monoclinic Rb<sub>4</sub>AuBr<sub>2</sub>Cl (space group No. 10)
functional: PET-OMAD-S (machine-learned potential)
volume: 39.0 Å^3/atom

tetragonal Sc<sub>3</sub>CoIn<sub>2</sub> (space group No. 123), (110) face, t<sub>film</sub> = 9.0 Å
functional: DFT-r2SCAN
net spin moment: 0.01 μB/atom

ThSi2-type YSi2 (space group I41/amd), Re substituting for Si, 1 in 20
functional: r2SCAN+SOC
remark: doubtful: it includes the strain energy of another functional's geometry
substitution energy E<sub>sub</sub>: -0.14 eV

SrPd2Ga (space group P63/mmc), (10-10) surface, 3.8 Å film
functional: DFT-r2SCAN
electron work function: 2.92 eV

tetragonal ZrTiSn (space group No. 139), (100) face, t<sub>film</sub> = 5.9 Å
functional: DFT-HSE06
electronic density of states near the Fermi level (within about 0.2 eV): 0.506 states/eV per atom
near-E<sub>F</sub> spin polarization: 20.37 %

tetragonal Ca<sub>2</sub>Pd<sub>4</sub>Ga<sub>3</sub>Sn (space group No. 115), Sn<sub>Pd</sub><sup>0</sup> (site 2 of 3), supercell of 30 atoms
functional: DFT-r2SCAN
average outward displacement of the defect's nearest neighbors: 0.179 Å
maximum host-atom displacement: 0.208 Å

tetragonal Au1 Co2 Te4 (space group No. 141)
functional: HISS
electronic density of states near the Fermi level (within about 0.4 eV): 0.244 states/eV per atom

orthorhombic HfNb<sub>2</sub>Sb (space group No. 63), (001) face, t<sub>film</sub> = 7.1 Å
functional: HLE17
electronic density of states near the Fermi level (within about 0.2 eV): 1.026 states/eV per atom

orthorhombic TiNb<sub>2</sub>Al<sub>9</sub> (space group No. 69), O<sub>i</sub><sup>0</sup>, 36 atoms per supercell, pure elements as reference
functional: DFT-r2SCAN
energy of formation: -1.99 eV

RhPt3 (space group Pm-3m), (111) surface, 9.0 Å film
functional: DFT-r2SCAN
remark: doubtful
electronic density of states near the Fermi level (within about 0.2 eV): 1.917 states/eV per atom

tetragonal CaNi<sub>4</sub>AsP<sub>2</sub> (space group No. 123), V<sub>P</sub><sup>0</sup>, 32 atoms per supercell, pure elements as reference
functional: MACE-MPA-0 (machine-learned potential)
energy of formation: 2.56 eV

hexagonal TiAl<sub>2</sub> (space group No. 194), (10-10) face, t<sub>film</sub> = 8.8 Å
functional: DFT-r2SCAN
mean distance to the closest neighbouring atom: 2.624 Å
film thickness t from the outermost nuclear positions: 7.909 Å
min. internuclear distance: 2.412 Å

rhombohedral PtAgF<sub>6</sub> (space group No. 148), O<sub>F</sub>, 1 out of 24
functional: MVS
electronic density of states near the Fermi level (within about 0.4 eV): 0.642 states/eV per atom

tetragonal SrNi<sub>4</sub>P<sub>2</sub> (space group No. 136), (001) face, t<sub>film</sub> = 3.5 Å
functional: DFT-HSE06
calculated bandgap energy: 0.00 eV

TiPtS3Se (space group P3m1), P substituting for S (site 3 of 3), 1 in 12
functional: rVV10
electronic density of states near the Fermi level (within about 0.4 eV): 0.233 states/eV per atom

monoclinic TaTi<sub>2</sub>Si<sub>3</sub> (space group No. 10)
functional: DFT-PBEsol
electronic density of states near the Fermi level (within about 0.4 eV): 0.579 states/eV per atom